At the transition-state theory on ωB97M-V//r²SCAN+rVV10 level, bis(ethylcyclopentadienyl)ruthenium adsorbed on a full inhibitor layer of hexamethyldisilazane (bound by SiMe3(NHSiMe3) + H* → SiC3H9* + SiC3H11N; 2.8 per nm²), less one molecule per cell, on a-SiO$_{2}$ with a surface OH coverage of 4.1 per nm² (simulation cell cross-section 1.45 nm²) (remark: not checked against measurements; one patch of a glass that a learned potential made; the slab has a lower form; with estimated vibrations) shows an Arrhenius activation energy for molecular desorption (250 °C) of 0.72 eV, a lg(k$_{des}$/s⁻¹), molecular desorption, T = 150 °C of 9.6, a lg(k$_{des}$/s⁻¹), molecular desorption, T = 250 °C of 11.3 and a lg(k$_{des}$/s⁻¹), molecular desorption, T = 350 °C of 12.4.